compound	system	method	remark	result
reaction MoH(Cp)* → MoH* + (Cp)* on Si-terminated hexagonal MoSi2(10-11)	-	RPBE//rev-vdW-DF2	the saddle has no imaginary mode on a rigid slab	barrier height from the adsorbed reactant to the transition state 2.70 eV
free-standing (111) slab of polar orthorhombic (Pca21) Hf0.5Zr0.5O2 with 5 cation layers	P along c, Hf and Zr ordered on alternate planes, F substituted for 2 O per 45 Å² on each face, 2 F per O removed	PBEsol on r2SCAN+rVV10 geometries	not checked against measurements; includes the effect of the field from its faces' net charge	surface excess energy per unit area, averaged over the top and bottom surfaces and referenced to the crystal and free HF and H2O at 0 K 0.004 J m⁻²; energy with respect to the bulk monoclinic (P21/c) phase and isolated HF and H2O molecules at 0 K 56.2 meV per cation; reaction energy ΔEr of the pristine film with HF, releasing H2O, per O replaced by 2 F (negative if favourable) -1.907 eV
the reaction TiH(NH2)* → Ti(NH2)* + H* on N/Ti-terminated TiN(100)	-	harmonic transition-state theory on RPBE//rev-vdW-DF2	-	log10 k_fwd (s⁻¹) at 200 °C -4.7; log10 k_fwd (s⁻¹) at 300 °C -1.6; log10 k_fwd (s⁻¹) at 400 °C 0.7; log10 of the reverse rate constant in s⁻¹ at 300 °C, per site at unit coverages 9.5
Sb on Sn's site in free-standing monolayer 1T-SnSe2	-	dielectric-dependent range-separated hybrid r2SCAN	such values missed their lab check	(+1/0) defect level above the top of the valence band 1.10 eV; (+1/0) defect level below the bottom of the conduction band 1.26 eV; (+1/0) transition level referenced to vacuum -5.95 eV; (0/−1) defect level above the top of the valence band 1.68 eV; (0/−1) defect level below the bottom of the conduction band 0.69 eV; (0/-1) transition level referenced to vacuum -5.37 eV
wurtzite CoO(0001) with 5.7 bridging OH per nm² (a model of native cobalt oxide)	reaction [C5H7O2]* + MoCl5 → Cl* + [C5H7O2]MoCl4* at a full inhibitor layer of acetylacetone (enol) (bound by Hacac + OH* → C5H7O2* + H2O; 2.8 per nm²), less one molecule per cell,, 1.40 nm² supercell, gas pressure 10 Pa	transition-state theory on optB88-vdW//r2SCAN+rVV10	not checked against measurements; in the adsorbed product the ligand only bridges to the surface; its electronic state is in doubt; other bonds change too; the product can fall back, so it assumes a further step that takes 1 s; this method nearly closes the oxide's gap; with estimated vibrations	log₁₀ of the net reaction rate per surface site (s⁻¹) at 250 °C, side reactions ignored -11.2; log₁₀ of the net reaction rate per surface site (s⁻¹) at 400 °C, side reactions ignored -8.6; log₁₀ of the net reaction rate per surface site (s⁻¹) at 550 °C, side reactions ignored -6.9
hydrogenated amorphous silicon carbonitride (SiCN:H) with 39% H (modelled as Si36N22C28H54)	reaction Si-C + H2S → Si-SH + H-C of one molecule with one Si-C bond, at one 1.89 Å bond picked for a low transition state and for a low product, with the attacked Si bonded to 1 H, 1 N and 2 C, and the leaving C to 1 H and 3 Si at angles of 90°, 110° and 146° to the bond	PBE0-D3(BJ) on r2SCAN+rVV10 geometries	the same calculation in r2SCAN+rVV10 missed its lab check on reaction energies; the glass is a bond-switching model	reaction energy relative to the gas-phase molecule and the pristine glass (negative = exothermic) -1.75 eV
a-In2O3	mean spectrum of 8 random O atoms, no defects, quench #4, broadening = 1 eV, energy calibrated to expt. ZnO peak	r2SCAN with a full core hole	not checked against measurements; a learned potential made the glass	peak absorption cross section at the oxygen K edge (1st peak out of 2) 1.07 Mb; σ_peak (O K-edge, 2nd of 2 peaks) 0.81 Mb
amorphous indium zinc oxide with an atomic In:Zn ratio of 1:5	O atom (neighbours Zn at 1.98 Å (which has 4 O), Zn at 2.02 Å (4 O), In at 2.18 Å (6 O), In at 2.23 Å (6 O); 3.78 Å from the defect) at an O vacancy holding one H (charge +1; as H on metal; the missing O was bonded to 4 Zn; nearest metals Zn at 1.9 Å, Zn at 2.0 Å, Zn at 2.0 Å, Zn at 2.8 Å and Zn at 3.1 Å)	r2SCAN	not checked against measurements; a learned potential made the glass; without the cell's charged background, about 0.2 eV higher per unit of positive charge; with the core hole its sign may differ	initial-state oxygen 1s core-electron binding energy minus its mean value in the film without defects 0.02 eV; change in the atom's initial-state O 1s binding energy on introducing the defect -0.29 eV